Computed values

At the r²SCAN ΔSCF on r²SCAN+rVV10 geometries level, a surface Ti atom (bonded to 4 O, and to 2 O of the adsorbate; 1.4 Å below the adsorbate-free surface's top heavy atom) beside the adsorbed product of the step OH* + H2O2 → OOH* + H2O on hydroxylated anatase TiO2(001), with 4.7 terminal OH per nm² (coverage 0.78 per nm²) (remark: the real surface's full reconstruction is left out; the product may have lower forms; less sure for a transition metal in a compound) shows a titanium 2p3/2 core-electron binding energy shift (ΔCEBE) from the same level in the substrate of -0.34 eV, an initial-state contribution to the Ti 2p3/2 core-level shift relative to the substrate peak of -0.59 eV and a final-state (screening) contribution to the Ti 2p3/2 binding energy shift from the substrate line of 0.25 eV.
At the PBE0-D3(BJ)//ωB97X-D3(BJ) level, the gas-phase ion-pair formation e⁻ + SeCl(NEt2) → Se(NEt2)⁺ + Cl⁻ + e⁻ (remark: not checked against measurements) shows a 0 K thermochemical threshold energy of 6.57 eV.
At the PBEsol on r²SCAN geometries level, Pd on Si's site in Ni2Si (Pnma) (rich limits set by the pure elements or spontaneous vacancies, ignoring other compounds) (remark: not checked against measurements) shows a Pd impurity formation energy in the Ni-rich limit, referenced to bulk Pd of 0.17 eV and a Pd impurity formation energy in the Si-rich limit, referenced to bulk Pd of 2.04 eV.
At the PBEsol on HSE06 geometries level, a lithium–lithium defect pair (Liᵢ–Li_Ga) in wurtzite gallium mononitride (P6₃mc) (charge +1, spin 1, about Cs symmetry, nucleus: Li with 4 N at 1.96 to 2.15 Å, 1 Li at 2.09 Å and 3 Ga at 2.48 to 2.51 Å, part of the defect, 2.0 Å from the atom with the most spin) shows a contact hyperfine coupling to the lithium-7 nucleus of 3.70 MHz, a lithium-7 axial hyperfine parameter (A∥ − a_iso)/2 of 1.19 MHz, a ⁷Li quadrupole coupling constant (QCC) of 0.16 MHz and a ∫(ρ↑ − ρ↓) dV over the atom's Voronoi cell of 0.023 electrons.
According to r²SCAN on r²SCAN+rVV10 geometries, a surface Rh atom (bonded to 9 Rh, and to Si of the adsorbate; 0.1 Å above the adsorbate-free surface's top heavy atom) beside intact adsorbed SiH2 on bare (111)-oriented rhodium surface (coverage = 1.01/nm2) (remark: partly dissociated, with a bond stretched by over 18%; at best metastable, as a reacted form is lower) has a Bader atomic charge q(Rh) in the electronic ground state of -0.35 e and a Bader charge on Rh in the core-hole state, including the charge of the hole of -0.39 e.
According to r2SCAN, the V_Si–Br complex in CoSi (cobalt monosilicide) (P2₁3) (Br coordinated by 7 Co and 6 Si) (remark: rough, from a coarse k-mesh) has a relaxation volume ΔV_rel of 8.5 Å3.
According to r²SCAN ΔSCF on r²SCAN+rVV10 geometries, a C atom (in C4H10AlO; bonded to H, O and 2 C) of the adsorbed product of the step AlMe2(OiPr) → AlMe(OiPr)* + Me* on bare (111)-oriented iridium surface (coverage = 0.98/nm2) (remark: its lab check passed, but had no case like this; the product may have lower forms) has a BE(C 1s) relative to the Fermi edge with single-line experimental calibration of 285.67 eV.
According to HSE06, nitrogen substituting for oxygen near the interface of amorphous HfO₂ on amorphous InGaZn₄O₇ (interface 2, depth 0.2 Å into a-InGaZn₄O₇, CN(Hf) = 2, CN(Zn) = 1) (remark: one site in one model; includes a wider rearrangement of the stack; not converged with the cell's size; this method missed its lab check) has a defect level (+5/+4) above EV of a-InGaZn₄O₇ of 1.01 eV, a trap level (+5/+4) below EC of a-InGaZn₄O₇ of 1.46 eV, a defect level (+5/+4) above EV of a-HfO₂ of 1.03 eV and a trap level (+5/+4) below EC of a-HfO₂ of 4.52 eV.
At the r²SCAN+rVV10 level, a single titanium atom on the (100) face of silver shows a nearest-neighbor Ag distance at the saddle point of the minimum-barrier hop of 2.65 angstrom, a height above the topmost atom of the clean surface at the saddle point of the lowest-barrier hop of 2.04 angstrom, a Bader partial charge at the lowest-barrier hop's transition state of 0.75 e and an absolute Hirshfeld spin moment of the adatom at the saddle point of the easiest hop of 2.56 Bohr magnetons.
According to rev-vdW-DF2//r²SCAN+rVV10, the etch step (*N)2(*NH)SiH + HCl(g) → (*N)(*NH)SiHCl + *NH (HCl breaking the Si-N back bond (to *N)) on β-Si3N4(0001) with 6.0 Si-H and 6.0 NH per nm² (1.50 nm² cell) (remark: r2SCAN+rVV10 missed its lab check on barriers) has a ΔE‡ relative to the adsorbed reactants of 1.24 eV, a transition-state energy minus the sum of the isolated reactant energies of 0.90 eV and a ΔE‡_rev of 0.13 eV.
At the r2SCAN level, a vacancy–germanium defect pair (Va_O–Ge_Y) in cubic yttrium sesquioxide (Ia3̄) (most stable geometry for each charge state) (remark: not checked against measurements) shows a lowest principal value of the force dipole tensor at defect charge q = +3, Fermi level at the top of the valence band (positive when it dilates the crystal) of -10.3 eV, an elastic dipole P_mid (intermediate eigenvalue, positive for outward expansion of the crystal), charge +3, EF = VBM of -6.8 eV and an elastic dipole tensor, max. principal value (q = +3, EF at VBM, > 0 for expansion) of -2.7 eV.
According to rev-vdW-DF2//r²SCAN+rVV10, the reaction Hf(NMe2)4 → Hf(NMe2)3* + NMe2* (dissociative adsorption) on bare (110) face of rutile SnO₂ (lateral cell area of 1.29 nm²) (remark: r2SCAN+rVV10 missed its lab check on barriers; a higher saddle may lie on the way; charge probably enters the slab's conduction band, so it's sensitive to the k-mesh and method; its electronic state is in doubt; sensitive to the slab's thickness; the saddle covers only a later part of the step) has a ΔE‡ measured from the infinitely separated reactants of -3.34 eV.
According to PBEsol on r²SCAN geometries, vacancy-assisted iron migration in WC (tungsten monocarbide) (P6̄m2) (occupying the W lattice site, associated with a missing W atom) (remark: not checked against measurements) has an impurity–vacancy binding energy (positive if attractive) of 0.03 eV.
At the optB88-vdW on rev-vdW-DF2 geometries level, an ordered monolayer of the phosphonic acid C6H7O3P (R-PO(OH)2 → RPO3H* + H*, R = phenyl, H* on a surface anion) on bare GeO₂(110) in the rutile structure (grafting density 4.2 molecules/nm², 3 per simulation cell) (remark: not checked against measurements; sensitive to the slab's thickness; not every molecule is bonded to the surface; protons moved, so the layer isn't quite the equation's product) shows an energy change per molecule on reaction of the gas with the uncoated surface (negative if energy is released) of -2.88 eV.
According to r²SCAN+rVV10, zinc blende ZnO with Mn on 33.3% of the cation sites (stress-free, one quasi-random Zn32Mn16O48 cell) (remark: an electronic state is unsure) has a cell volume per cation of 24.33 Å3 and a net spin magnetization per simulation cell (FM initial moments) of 80 Bohr magnetons.
According to ωB97X-D3(BJ), the product complex of the gas-phase protolysis Rh(EtCp)(chd) + HCl → Rh(chd)Cl + EtCpH (singlet; EtCpH: 1-ethylcyclopentadiene, chd: 1,3-cyclohexadiene) has a Rh–C distance (bond broken in the reaction) of 2.14 angstrom, a Mayer bond order (MBO) of the Rh–C bond cleaved during the reaction of 2.01, a H–Cl distance (bond broken in the reaction) of 2.49 angstrom, a Mayer bond order (MBO) of the H–Cl bond cleaved during the reaction of 0.02, a Rh-Cl internuclear distance for the bond formed in going from reactants to products of 2.41 angstrom and a Mayer bond order for the rhodium–chlorine bond established in the course of the reaction of 0.72.
According to HSE06, a niobium dopant on a boron site (Nb_B) in cubic boron monoarsenide (remark: a charge may not be stable) has a most positive stable charge of 2 e and a lowest stable charge state of -2 e.
According to PBEsol on r²SCAN geometries, substitutional Ni on the W site in amorphous Ni₅₅W₄₅ (arithmetic mean over sites) (remark: not checked against measurements; a learned potential made the glass; only 1 site gave a value) has a substitutional energy with respect to bulk nickel and bulk tungsten of 0.25 eV.
According to HSE06 on r²SCAN geometries, an O atom (bonded to 2 In and 2 Ga; 2.97 Å from the defect) at an O vacancy holding one H (charge -1; as H on metal; the missing O was bonded to 3 Ga; nearest metals Ga at 1.9 Å, Ga at 2.1 Å, Ga at 2.4 Å, Ga at 2.7 Å and Ga at 3.4 Å) in amorphous In-Ga oxide (In:Ga = 1:2) (remark: such values missed their lab check; a learned potential made the glass; it may ionize in a larger cell; metals trap two of the electrons, and in HSE06 such forms are almost never as stable as charge +1) has a ¹⁷O NMR quadrupolar coupling parameter C_Q of 3.28 MHz.
At the TASK on r²SCAN geometries level, B-substituted Si₃Ge (P-4m2, 1.04% of Si atoms replaced, dopant density 3.8×10²⁰ cm⁻³) (ordered alloy, periodic charge-neutral dopants, site bordering 4 Si, lattice of the undoped alloy from r2SCAN, site point group -42m, no spin-orbit coupling) (remark: the same calculation in HSE06 missed its lab check; another form is close in energy, and other methods may prefer it) shows a theoretical bandgap shift upon doping, measured between the host-like band edges of -0.032 eV.
At the HSE06 level, N on O's site with added H near the interface of amorphous SiO₂ on amorphous InGaZnO₄ (model 2) (at a depth of 6.4 Å in amorphous InGaZnO₄ from interface 1) (remark: one site in one model; includes a wider rearrangement of the stack; an unsure charge correction; its depth differs with its charge; not checked against measurements) shows a binding energy of H relative to interstitial H at 5.0 Å into the amorphous InGaZnO₄, positive for bound, EF at the a-InGaZnO₄ VBM of 0.01 eV and a H binding energy relative to interstitial H 5.0 Å into a-InGaZnO₄, positive if bound, EF at midgap of a-InGaZnO₄ of 0.08 eV.
At the r²SCAN-D4/SMD//B3LYP-D4 level, HBr-induced splitting of Zn(OH)(H₂O)₂-SeH (ZnSe model cluster) at its Zn–Se bond under aqueous conditions (1 M pre-complexed etchant, +3 explicit H2O, new metal-ligand bond forms first) (remark: this method missed its lab check; includes the metal's uptake of water; the metal may hold too few waters) shows a Gibbs energy change ΔG for forming the prereaction complex from the separated reactants at 25 °C of -56.0 kJ/mol, a relative Gibbs energy of TS1 (Zn-Br formation, 25 °C, separated reactants taken as zero) of -43.1 kJ/mol, a free energy at 25 °C of the intermediate with the bond unbroken and a new non-aqua ligand on the metal centre, relative to the isolated reactants of -74.3 kJ/mol, a Gibbs free energy of TS2 (Zn–Se bond cleavage) relative to the separated reactants at 25 °C of -21.3 kJ/mol and a ΔG of the product complex vs. separated reactants (25 °C) of -31.8 kJ/mol.
According to B3LYP-D4/C-PCM, the aqueous species Si(GeH₃)(OH)F–GeH₃ (unreacted, with the bond to be attacked shown as a dash) has a Si-Ge bond distance (bond to the leaving group) of 2.391 angstrom.
At the r²SCAN+rVV10 level, the band of the O-H stretch of weakly hydrogen-bonded OH bonded to Si (3 modes per cell) at the reacting site after the step O-SiMe3* + Al2Me6 → O-Al2Me5* + SiMe4 (earlier: SiMe3(NMe2) binds at O-H and loses NMe2 as HNMe2) on low-cristobalite SiO₂(101) (single-silanol coverage: 4.9 nm⁻²) (A_cell = 1.6 nm²) (remark: such values missed their lab check in r2SCAN+rVV10; the product may have lower forms) shows a position of the band's lowest-lying mode in the harmonic approximation of 3711 1/cm, a highest harmonic frequency in the band of 3741 1/cm, a harmonic vibrational wavenumber for light polarised along the surface normal of 3718 1/cm and a harmonic wavenumber ν̃ probed by an in-plane electric field of 3723 1/cm.
At the ωB97X-D3(BJ) level, the gas-phase formation of Si(NH₂)₄ and HCl from SiCl(NH₂)₃ and NH₃ by protonolysis shows a relative entropy ΔS of the singlet TS in step 1 of 2 at 298 K and 1 bar (separated reactants as zero) of -161.5 J/(mol K) and a zero-point vibrational energy (ZPVE) of the transition state relative to the separated reactants for singlet step 1 of 2 of 14.5 kJ/mol.
According to r²SCAN+rVV10//rev-vdW-DF2, H loss from SiH₂I₂* to give SiHI₂* and H* on the Si-terminated (112) facet of tetragonal-phase MoSi₂ already carrying 8.1 Cl adatoms per nm² (lateral cell area: 1.24 nm²) (remark: the same calculation in rev-vdW-DF2 missed its lab check on clean surfaces' barriers; the layer has a lower arrangement that the search missed; the surface itself rearranges; the layer rearranges into a higher form than its reference, and a lower one may exist; may include a further rebuilding of the surface; the clean surface was searched harder than the layer; it binds differently on the clean surface) has a transition-state energy relative to that on the clean surface, both referenced to the gas phase of 2.25 eV.
According to r²SCAN ΔSCF on r²SCAN+rVV10 geometries, a Cl atom (in ClF, which has no bond to the surface; bonded to F) of reacted ClF3 (split into ClF (with no bond to the surface) and 2 × F (on Ge)) on Ge(100)-(2×1), with one OH and one H on each dimer, and every OH on the same side of the row (coverage 0.78 per nm²) (remark: not checked against measurements; other products may be lower) has a Cl 2p3/2 BE shift, initial-state part (reference: Cl bonded to 3 F in gas-phase ClF₃) of -4.52 eV.
At the CCSD(T) with measured sublimation enthalpies level, the reaction WBr5(g) + 5 SiH(CH3)3(g) → W(s) + 5 SiBr(CH3)3(g) + 5/2 H2(g) shows a ΔH(298 K) of reaction of -4.87 eV.
At the r2SCAN level, an O atom (bonded to 1 Ga and 2 Zn; to 1 Ga and 3 Zn without the defect; 3.25 Å from the defect) at two interstitial H from a split H2 (charge 0; as one H on metal and a hydroxyl; the metals nearest to either H are Zn at 1.7 Å, Zn at 1.8 Å, Ga at 2.3 Å, Zn at 2.5 Å and In at 2.7 Å) in amorphous 1:3:6 indium-gallium-zinc oxide (remark: not checked against measurements; a learned potential made the glass; with the core hole its sign may differ) shows an initial-state ΔBE(O 1s) vs. the O mean in the defect-free film of 0.32 eV and a change in the atom's initial-state O 1s binding energy on introducing the defect of -0.14 eV.
At the r²SCAN ΔSCF level, a Ga atom (neighbours O at 1.89, 1.93, 1.96 and 2.01 Å; H at 1.66 Å; nearest metal Ga at 2.68 Å; 1.66 Å from the defect) at interstitial H (charge -1; as H on metal; nearest metals Ga at 1.7 Å, Ga at 1.9 Å, Ga at 2.8 Å, Ga at 3.2 Å and Ga at 3.3 Å) in amorphous Ga2O3 (remark: not checked against measurements; a learned potential made the glass; usually not the lowest form at this charge; without the cell's charged background, about 0.2 eV higher per unit of positive charge) shows a XPS chemical shift ΔEb of the Ga 2p level relative to its mean in the defect-free film of -0.47 eV.
According to harmonic transition-state theory on rev-vdW-DF2, the reaction Ti(N(CH3)2)2Cl2* → Ti(CH3NCH2)(N(CH3)2)Cl2* + H* on Si/Ti-terminated C54-TiSi2(131) (axes a < b < c) (remark: this method missed its lab check on barriers; the barrier may be too low, as DFT didn't follow the whole path; it probably has a faster way to split) has a log10(kf/s⁻¹) at 200 °C of 5.2, a log10(kf/s⁻¹) at 300 °C of 6.7, a log10(kf/s⁻¹) at 400 °C of 7.8, a log10 of the reverse rate constant in s⁻¹ at 300 °C, per site at unit coverages of 4.6 and a log10 of the fraction of gas-phase collisions with the surface that lead to reaction at 300 °C of 0.0.
At the RPBE on r²SCAN geometries level, titanium interstitial in amorphous Ta₄N₅ (seeded in the largest open-volume sites and relaxed, site-averaged) (remark: the same calculation in r2SCAN missed its lab check; a learned potential made the glass; some hops end in hardly any well; an estimate, as the glass settled further at some sites; single hops understate the barrier to diffusion) shows a solution energy at the saddle point of the lowest-barrier hop, relative to bulk Ti of 0.35 eV.